First-principles data

When KIn$_{4}$SnTe$_{6}$ (P$\bar{3}$m1) is calculated with r²SCAN+rVV10, the magnetic moment is 0.0 μB per atom.
When ordered Zr$_{0.75}$Ti$_{0.25}$N (P$\bar{6}$m2) is calculated with DFT-PBEsol, the magnetic moment is 0.0 μB per atom.